Computed values

α-Al2O3, gallium-for-aluminum substitution next to a gallium-for-aluminum substitution (Ga_Al–Ga_Al), charge -1, spin 1/2, about C1 symmetry, nucleus: O with 2 Al at 1.79 to 1.86 Å and 2 Ga at 1.99 to 2.00 Å, 2.0 Å from the atom with the most spin
functional: DD-PBE0 on HSE06 geometries
remark: this charge is never the stable one; the sign means little, as η is near 1
¹⁷O NQCC: -1.99 MHz

monoclinic HfO2 in #14, rhenium-for-hafnium substitution (Re_Hf), charge +2, spin 1/2, about C1 symmetry, nucleus: O with 1 Re at 2.02 Å and 3 Hf at 2.22 to 2.35 Å, 2.02 Å from the atom with the most spin
functional: r2SCAN on HSE06 geometries
¹⁷O NQCC: -4.63 MHz
Voronoi spin population of the atom: 0.052 electrons

rutile GeO2 in #136, aluminum-for-germanium substitution next to a silicon-for-germanium substitution (Al_Ge–Si_Ge), charge 0, spin 1/2, about Cs symmetry, nucleus: O with 1 Si at 1.78 Å and 2 Ge at 1.89 to 1.95 Å, 2.54 Å from the atom with the most spin, mean of 2 alike
functional: r2SCAN on HSE06 geometries
¹⁷O NQCC: 6.65 MHz
Voronoi spin population of the atom: 0.038 electrons

HfO4Zr in #7, rhodium-for-hafnium substitution (Rh_Hf), polar orthorhombic phase, Hf and Zr in alternate (001) planes, charge -2, spin 1/2, about C1 symmetry, nucleus: O with 2 Zr at 2.05 to 2.17 Å and 1 Hf at 2.09 Å, 2.64 Å from the atom with the most spin
functional: r2SCAN on HSE06 geometries
remark: the sign means little, as η is near 1
¹⁷O NQCC: 1.42 MHz

zircon-type HfO4Si, aluminum-for-silicon substitution next to a titanium-for-hafnium substitution (Al_Si–Ti_Hf), charge +1, spin 1, about C1 symmetry, nucleus: O with 1 Si at 1.65 Å, 1 Hf at 2.18 Å and 1 Ti at 2.29 Å, 4.03 Å from the atom with the most spin
functional: r2SCAN on HSE06 geometries
remark: the sign means little, as η is near 1
¹⁷O NQCC: 3.81 MHz

monoclinic O2Zr, lanthanum-for-zirconium substitution next to a lanthanum-for-zirconium substitution (La_Zr–La_Zr), charge -1, spin 1/2, about C1 symmetry, nucleus: O with 2 Zr at 2.18 Å and 1 La at 2.54 Å, with the most spin
functional: r2SCAN on HSE06 geometries
remark: this charge is never the stable one
¹⁷O NQCC: -13.0 MHz
Voronoi spin population of the atom: 0.746 electrons

β-Ga2O3, mercury-for-gallium substitution (Hg_Ga), charge +1, spin 1, on the Ga site with 6 O at a mean 2.00 Å, about Cs symmetry, nucleus: O with 2 Ga at 1.83 Å and 1 Hg at 2.09 Å, 2.09 Å from the atom with the most spin
functional: r2SCAN on HSE06 geometries
¹⁷O NQCC: 8.44 MHz
Voronoi spin population of the atom: 0.166 electrons

low quartz (O2Si), technetium-for-silicon substitution (Tc_Si), charge +1, spin 1, about C2 symmetry, nucleus: O with 1 Si at 1.67 Å and 1 Tc at 1.80 Å, 1.8 Å from the atom with the most spin, mean of 2 alike
functional: r2SCAN on HSE06 geometries
¹⁷O NQCC: -5.25 MHz
Voronoi spin population of the atom: 0.158 electrons